DFT results

r2SCAN+U+rVV10 run on Cl8 Co1 Cs1 Fe2 (P-1, #2) finished: electron occupation of the 5p subshell per cesium atom = 6.0, band center ε_5p − EF of occupied Cs states = -7.42 eV, electron occupation of the 3d subshell per cobalt atom = 7.2, band center ε_3d − EF of occupied Co states = -4.26 eV, electron occupation of the 3d subshell per iron atom = 6.0, band center ε_3d − EF of occupied Fe states = -5.50 eV
r²SCAN run on Ag2 Ga4 La3 (C2/m, #12) finished: electron occupation of the 4s subshell per gallium atom = 1.2, band center ε_4s − EF of occupied Ga states = -6.42 eV, electron occupation of the 4p subshell per gallium atom = 2.2, band center ε_4p − EF of occupied Ga states = -2.20 eV
r²SCAN run on Sc2NiGe2 (C2/m) finished: electron occupation of the 3d subshell per scandium atom = 1.9, band center ε_3d − EF of occupied Sc states = -1.99 eV, electron occupation of the 3d subshell per nickel atom = 8.9, band center ε_3d − EF of occupied Ni states = -2.18 eV, electron occupation of the 4s subshell per germanium atom = 1.4, band center ε_4s − EF of occupied Ge states = -9.17 eV
r²SCAN run on Ca1 Ge1 O3 (I41/a, #88) finished: electron occupation of the 4s subshell per germanium atom = 0.6, Ge 4s-band center vs. VBM (occupied states) = -7.12 eV, electron occupation of the 4p subshell per germanium atom = 1.0, Ge 4p-band center vs. VBM (occupied states) = -3.98 eV, electron occupation of the 2p subshell per oxygen atom = 5.1, O 2p-band center vs. VBM (occupied states) = -2.05 eV
r2SCAN+rVV10 run on C8H5F3OS (P21/c, #14) finished: electron occupation of the 2p subshell per carbon atom = 2.6, C 2p-band center vs. VBM (occupied states) = -4.35 eV, electron occupation of the 1s subshell per hydrogen atom = 0.7, H 1s-band center vs. VBM (occupied states) = -4.96 eV, electron occupation of the 2p subshell per oxygen atom = 4.5, O 2p-band center vs. VBM (occupied states) = -3.59 eV
r²SCAN run on Co1 Cu1 Zr1 (Cmcm, #63) finished: electron occupation of the 4d subshell per zirconium atom = 3.2, band center ε_4d − EF of occupied Zr states = -2.24 eV, electron occupation of the 3d subshell per cobalt atom = 8.0, band center ε_3d − EF of occupied Co states = -1.52 eV, electron occupation of the 3d subshell per copper atom = 9.7, band center ε_3d − EF of occupied Cu states = -3.29 eV
r²SCAN run on Ag1 Au1 La2 (Pm, #6) finished: electron occupation of the 5d subshell per lanthanum atom = 2.2, band center ε_5d − EF of occupied La states = -1.87 eV, electron occupation of the 4f subshell per lanthanum atom = 0.1, band center ε_4f − EF of occupied La states = -1.92 eV, electron occupation of the 4d subshell per silver atom = 9.7, band center ε_4d − EF of occupied Ag states = -5.34 eV
r²SCAN run on Co1 Fe4 Ga2 (R-3m, #166) finished: electron occupation of the 3d subshell per iron atom = 6.8, band center ε_3d − EF of occupied Fe states = -2.55 eV, electron occupation of the 3d subshell per cobalt atom = 7.9, band center ε_3d − EF of occupied Co states = -2.30 eV, electron occupation of the 4s subshell per gallium atom = 1.2, band center ε_4s − EF of occupied Ga states = -7.56 eV
r²SCAN run on B1 Pt2 Tm1 (P6222, #180) finished: electron occupation of the 5d subshell per thulium atom = 2.0, band center ε_5d − EF of occupied Tm states = -3.32 eV, electron occupation of the 5d subshell per platinum atom = 8.8, band center ε_5d − EF of occupied Pt states = -4.08 eV, electron occupation of the 2p subshell per boron atom = 2.6, band center ε_2p − EF of occupied B states = -4.81 eV
r2SCAN+U run on O6 V1 Y3 (R-3, #148) finished: electron occupation of the 4d subshell per yttrium atom = 1.2, Y 4d-band center vs. VBM (occupied states) = -4.21 eV, electron occupation of the 3d subshell per vanadium atom = 3.1, V 3d-band center vs. VBM (occupied states) = -2.30 eV, electron occupation of the 2p subshell per oxygen atom = 5.0, O 2p-band center vs. VBM (occupied states) = -3.69 eV
r²SCAN run on NaTlHfF6 (P-31c) finished: electron occupation of the 2p subshell per fluorine atom = 5.6, F 2p-band center vs. VBM (occupied states) = -2.64 eV
r2SCAN+rVV10 run on C14H10ClN3S2 (P21) finished: electron occupation of the 2p subshell per carbon atom = 2.7, C 2p-band center vs. VBM (occupied states) = -5.08 eV, electron occupation of the 1s subshell per hydrogen atom = 0.7, H 1s-band center vs. VBM (occupied states) = -6.09 eV, electron occupation of the 2p subshell per nitrogen atom = 3.4, N 2p-band center vs. VBM (occupied states) = -3.93 eV
r²SCAN run on As4 Ca2 Ni3 Zn1 (P-4m2, #115) finished: electron occupation of the 3d subshell per nickel atom = 8.9, band center ε_3d − EF of occupied Ni states = -2.06 eV, electron occupation of the 3d subshell per zinc atom = 10, band center ε_3d − EF of occupied Zn states = -8.02 eV, electron occupation of the 4s subshell per arsenic atom = 1.7, band center ε_4s − EF of occupied As states = -11.73 eV
r²SCAN run on Cu2 Sc2 Y1 (Cmcm, #63) finished: electron occupation of the 4d subshell per yttrium atom = 2.3, band center ε_4d − EF of occupied Y states = -1.80 eV, electron occupation of the 3d subshell per scandium atom = 1.9, band center ε_3d − EF of occupied Sc states = -1.34 eV, electron occupation of the 3d subshell per copper atom = 9.7, band center ε_3d − EF of occupied Cu states = -3.26 eV
r2SCAN+rVV10 run on Pd2PTe2 (P63/mmc) finished: electron occupation of the 5p subshell per tellurium atom = 4.1, band center ε_5p − EF of occupied Te states = -3.61 eV
r²SCAN run on Ag8Zn2In (C2/m) finished: electron occupation of the 5p subshell per indium atom = 2.7, band center ε_5p − EF of occupied In states = -3.31 eV